DFT results

compound; space group; case; functional; remark; result
binding of the HO2⁻ anion to [Ce(HO2)2(H2O)5]²⁺ yielding [Ce(HO2)3(H2O)4]⁺ + H2O in water; -; ligand, in any protonation state: peroxide; ωB97M-V/SMD//B3LYP-D4 with 12 explicit outer waters; "this method missed its lab check; the method's mean absolute error on like measurements is 1.8 log units"; "log10 of the association constant at 25 °C 8.1; standard free energy of reaction (ΔG°_r, 25 °C) -46.3 kJ/mol"
hexagonal wurtzite Al0.67Sc0.33N(0001) slab between the N-terminated (111) surfaces of two VN electrodes shorted together; -; 8-cation-layer film, minority cations ordered in zigzag chains, NaCl-type VN electrodes strained to the film's lattice, monodomain, sharp interfaces; PBEsol in Quantum ESPRESSO on r2SCAN+rVV10 geometries; "not checked against measurements; an electrode reconstructed; sensitive to spin"; E⊥ in the film (normal to the film plane, negative if opposing P) -0.2 MV/cm
SiH4 adsorbed on an amorphous Si3N4 surface carrying 4.3 F and 4.3 NH per nm²; -; 0.86 intact molecules per nm²; ωB97M-V//r2SCAN+rVV10; "not checked against measurements; one small patch, and a learned potential made the glass; the surface is metastable, as it has a lower form"; Ead (negative values indicate attraction to the surface) -0.33 eV
layered hexagonal AlN alloyed with La (16.7% of the cation sublattice), flat layers imposed; -; in-plane cell vectors of the wurtzite phase's (0001) plane scaled by +2% biaxial strain, one special quasi-random Al40La8N48 cell; r2SCAN meta-GGA; not checked against measurements; "a-axis lattice constant 3.316 Å; c-axis lattice constant 4.899 Å"
substrate-free Hf0.5Zr0.5O2 film with a thickness of 8 cation layers, cut parallel to the (110) plane of the polar Pca21 crystal; -; spontaneous polarization along c, Hf/Zr/Hf/Zr plane sequence, top and bottom surfaces each with 1 H2O added per 37 Å²; one-shot HSE06 on r2SCAN+rVV10 orbitals and geometries; "not checked against measurements; sensitive to the arrangement of H"; ionisation potential shift relative to the clean slab (measured from the bulk valence band maximum, averaged over the two faces) 0.27 eV
MnCl2(10-14); -; reaction Mn* + 2 Cl* + 2 PMe3(g) → Mn vacancy + MnCl2(PMe3)2(g) at a top Mn atom (originally bonded to 5 Cl), 1.58 nm² cell; r2SCAN+rVV10; not checked against measurements; overall ΔE per removed atom 0.55 eV
first intermediate of Si-N bond cleavage by H3PO4 in the silicon nitride cluster model Si(NHSiH3)2F-NHSiH3 in water; -; "3 further explicit waters, etchant at 1 mol/L, associative path; at this point: adduct"; B3LYP-D4/C-PCM; -; "silicon–nitrogen separation along the bond to the leaving group 1.754 Å; length of the new Si-O bond 1.955 Å; angle between the newly formed bond and the leaving-group bond 91 deg"
the reaction CH3C(O)NCH2* + O* → CH3C(O)NCH* + OH* on Ni(111); -; -; optB88-vdW//rev-vdW-DF2; the same calculation in rev-vdW-DF2 missed its lab check; activation energy Ea (reference: reactants adsorbed separately) 1.48 eV
acetic acid adsorbed on amorphous HfO2 with 6.7 F per nm²; -; coverage 0.84 per nm², reacted: split into C2H3O2 (on Hf) and H (on O), 1 O-H bond opened; rev-vdW-DF2//r2SCAN+rVV10; "not checked against measurements; one small patch, and a learned potential made the glass; the surface is metastable, as it has a lower form; other products may be lower"; adsorption energy of the reacted state relative to the gas-phase molecule (negative if exothermic) -1.47 eV
amorphous indium zinc oxide with an atomic In:Zn ratio of 2:1; -; "In atom (neighbours O at 2.08, 2.15, 2.18, 2.20, 2.26 and 2.31 Å; nearest metal Zn at 3.03 Å; 4.94 Å from the defect) at an O vacancy (charge +1; the missing O was bonded to 4 In; nearest metals In at 2.0 Å, In at 2.3 Å, In at 2.4 Å, In at 2.8 Å and Zn at 3.7 Å)"; r2SCAN meta-GGA; "not checked against measurements; a learned potential made the glass; the structure isn't a minimum in HSE06; it may ionize in a larger cell; this method's Ga and In couplings were 30 to 70% too small in two measured radicals; the isotropic part lacks core polarization; this form is never the stable one in HSE06"; "A_iso(¹¹⁵In) 66.3 MHz; smallest-magnitude principal value of the ¹¹⁵In hyperfine tensor 65.6 MHz; principal hyperfine parameter Aii of ¹¹⁵In (second largest in magnitude) 65.7 MHz; ¹¹⁵In hyperfine coupling tensor principal component (largest in magnitude) 67.5 MHz"
α-cristobalite SiO2(101) with a surface F concentration of 4.9 × 10¹⁴ atoms/cm²; -; "etch step (*O)SiF3 + HF(g) + HF(g) → *OH + HF(g) + SiF4(g) (HF breaking the last Si-O back bond, with a second HF as the proton's relay; once the site has reacted with 2 HF), computational cell spanning 1.63 nm² in the surface plane"; r2SCAN+rVV10; a lower adsorbed state, with the proton already passed, may exist; "ZPE correction to the activation energy from the adsorbed state -0.10 eV; ΔZPE for co-adsorption of both molecules prior to reaction 0.18 eV"
4H-SiC(0001), with one OH on each top Si atom; -; band of the O-H stretch of hydrogen-bonded OH bonded to Si (one mode per cell) at the reacting site after the step O-H* + SiMe3(NMe2) → O-SiMe3* + HNMe2, 1.0 nm² cell; DFT (PBEsol); "an idealized termination; the product may have lower forms"; mean bond length ⟨r⟩ of the stretching bonds 0.979 Å
MoO2Cl2 adsorbate on Mo5Si3(110), Si-terminated; -; -; rev-vdW-DF2; -; "ΔE_ZPE,ads 0.03 eV; total net Bader charge summed over the adsorbate atoms -2.59 e; ΔΦ upon adsorption (1 adsorbate per 1.01 nm²) 0.18 eV; top harmonic vibrational frequency of the adsorbed species 653 cm-1"
Ru(0001) + 6.0 Cl nm⁻² (terrace); -; etch step *RuO + *Cl → RuOCl(g) (the Ru is an adatom, and takes Cl from the terrace), simulation cell with a 1.01 nm² cross-section parallel to the surface; rev-vdW-DF2//r2SCAN+rVV10; "not checked against measurements; other bonds change too; the product is barely a minimum"; energy change of the surface reaction up to the adsorbed products, without desorption -0.02 eV
single tungsten atom on the (111) face of aluminum; -; -; r2SCAN+rVV10; functionals disagree on its spin; energy change for site exchange with a surface atom -3.461 eV
substrate-free ZrO2 film with a thickness of 8 cation layers, cut parallel to the (101) plane of the polar Pca21 crystal; -; c-axis polarization, 37 Å² cell, 1 H2O added to each surface, 1 H⁺ relocated from the positively poled to the negatively poled surface; r2SCAN+rVV10; not checked against measurements; "avg. bond length (cation layer no. 7 from the +P surface) 2.153 Å; avg. bond length (cation layer no. 8 from the +P surface) 2.105 Å"
1T-nickel ditelluride; P-3m1, #164; relaxed using the r2SCAN functional; HSE06 hybrid DFT; without dispersion, so weakly bound layers or chains may lie too far apart; "resistivity–mean free path product for transport along a, constant-λ approximation 16.0 ×10⁻¹⁶ Ω m²; ρ₀λ product along c (constant mean free path approximation) 16.0 ×10⁻¹⁶ Ω m²; ρλ (constant λ, from direction-averaged σ) 16.0 ×10⁻¹⁶ Ω m²"
Mo(321): cyclo[CCCH(O)CHCHCH]* → cyclo[CCCCH(O)CHCH]* + H*; -; -; harmonic transition-state theory on RPBE//rev-vdW-DF2; -; "200 °C forward rate constant, log10(k/s⁻¹) 3.6; 300 °C forward rate constant, log10(k/s⁻¹) 5.3; 400 °C forward rate constant, log10(k/s⁻¹) 6.5; log10 of the reverse rate constant in s⁻¹ at 300 °C, per site at unit coverages 4.6"
clean Ir(111); -; simulation cell with a 0.76 nm² cross-section parallel to the surface; rev-vdW-DF2//r2SCAN+rVV10; -; work function Φ 5.77 eV
the reactant complex of the gas-phase reaction Ru(dmbd)(CO)2 + Si(OH)(NH2)3 → RuH(OSi(NH2)3)(dmbd)(CO)2; -; "singlet; second reactant: a molecular model of a silanol on nitride; surface modeled: silicon nitride; dmbd: 2,3-dimethylbutadiene"; ωB97M-V//ωB97X-D3(BJ); not checked against measurements; relative enthalpy at 298 K (vs. separated reactants) -114.9 kJ/mol
gaseous (tert-butyl)tris(dimethylamido)tin (Sn(tBu)(NMe2)3); -; Sn atom (bonded to 3 N and C), free molecule; RPBE ΔSCF on r2SCAN+rVV10 geometries; its calibration, in a metal, may not carry over; Sn 3d5/2 binding energy (referenced to the vacuum level, calibrated to one measured line) 491.09 eV
N vacancy near the interface of SiO2 on polar GaN surfaces; -; 1.3 Å into the GaN from interface 1, the Ga face, (0001), of GaN against SiO2, total charge +1, reaction: the N vacancy + H2 → 2 H on its cations; r2SCAN + transition-state theory with a kT/h prefactor; "one path at one site in one model; not checked against measurements"; "log₁₀ of the forward reaction rate (s⁻¹) including zero-point energy at 125 °C -2.8; log₁₀ of the forward reaction rate (s⁻¹) including zero-point energy at 400 °C 3.9; decadic logarithm of the ZPVE-corrected rate constant of the reverse reaction in s⁻¹ at 125 °C -10.8; decadic logarithm of the ZPVE-corrected rate constant of the reverse reaction in s⁻¹ at 400 °C -0.9"
the gas-phase reaction C2H4 → CH2CH + H; -; -; a collision-limit estimate on ωB97M(2)//PBE0-D3(BJ) with Lindemann falloff; not checked against measurements; log10 of an upper bound on the rate constant in s⁻¹ at 300 °C, in 100 Pa of N2 -27.0
wurtzite AlN with 50% Sc on the cation sublattice; -; (0001) film, biaxial strain ε = 0%, one Al24Sc24N48 quasirandom cell, lowest-lying unconstrained +P to −P path found, 48 f.u.; r2SCAN meta-GGA; not checked against measurements; energy barrier for polarization reversal 42.4 meV per formula unit
gas-phase reaction Pb(NEtMe)4 → Pb(NHMe)(NEtMe)3 + C2H4; -; -; ωB97M-V//PBE0-D3(BJ); not checked against measurements; "one-step enthalpy of the transition state relative to the reactants at 298 K 256.2 kJ/mol; ΔG‡ (298 K, 1 bar), one step 256 kJ/mol; ΔG‡ (500 K, 1 bar), one step 256 kJ/mol; ΔG‡ (700 K, 1 bar), one step 256 kJ/mol"
Si(100)-p(2×2) (clean, buckled dimers); -; "Cl atom (in CH3AlCl; bonded to Al) of reacted AlMe2Cl (split into CH3AlCl (on Si) and CH3 (on Si)), coverage 0.85 × 10¹⁴ cm⁻²"; PBEsol ΔSCF on r2SCAN+rVV10 geometries; "its lab check passed, but had no case like this; other products may be lower"; chlorine 2p3/2 ionisation energy referred to the adsorbate-free surface's vacuum level after calibration against a single measured line 203.37 eV
amorphous InGaZnO4 quenched at 270 K/ps; -; O atom (bonded to 2 In and 2 Zn at 1.90 to 2.28 Å) (the lower in coupling of 2 such), quenched structure 6, no defects; HSE06 on r2SCAN geometries; "such values missed their lab check; a learned potential made the glass"; electric quadrupole coupling constant C_Q of the O-17 nucleus -4.08 MHz
the first transition state in the aqueous cleavage of the Si-O bond of Si(OCH2CH3)3-OCH2CH3 by acid hydrolysis with H3O⁺; -; "3 further explicit waters, etchant at 1 mol/L, associative path; at this point: Si-O forms and H transfer"; B3LYP-D4/C-PCM; -; "silicon–oxygen separation along the bond to the leaving group 1.783 Å; imaginary frequency (absolute value) 177 cm-1; r(Si–O, forming) 2.320 Å; attack angle relative to the bond to the leaving group 174 deg"
vacancy-compensated Mg-doped Pca2₁ Hf0.5Zr0.5O2, Mg on 3.12% of cation sites and vacancies on 1.56% of O sites; -; (111) film, 0% biaxial strain, Zr16Hf15MgO63 SQS cell, homogeneous polarization switching via Pbcm with O crossing the cation planes; r2SCAN+rVV10; -; "mean distance moved by the anions relative to the cations 0.703 Å; effective charge per anion over the polarization reversal path -2.01 e"
non-crystalline RuO2 skin on Ru(0001) carrying 3.8 OH groups per nm² (native oxide of ruthenium, modelled); -; bis(dimethylamino)dimethylsilane adsorbed, cell footprint 1.57 nm²; rev-vdW-DF2//r2SCAN+rVV10; "not checked against measurements; includes a change of the surface's moments; includes a rearrangement of the surface; its electronic state is in doubt; one patch of a glass that a learned potential made"; non-dissociative adsorption energy (negative if bound) -1.32 eV
Al/Co-terminated CoAl(110) with adsorbed Al(C2H5)3; -; -; RPBE//rev-vdW-DF2; "the same calculation in rev-vdW-DF2 missed its lab check; some starts fell apart, so it may be short-lived"; "adsorption energy, with more negative values meaning stronger binding -0.24 eV; energy of formation from Al(s), CH4(g) and H2(g) 4.72 eV"
Si-substituted HfO2 with the tetragonal P42/nmc structure and an Si cation fraction of 6.25%; -; epitaxially strained to the (001) plane of the polar phase at 0% biaxial strain, in its own lowest-energy orientation, single Hf30Si2O64 SQS; r2SCAN+rVV10; the tetragonal cell is distorted, and is tetragonal only on average; "mean BEC of Si 3.90 e; mean BEC of Hf 5.17 e; mean BEC of O -2.55 e"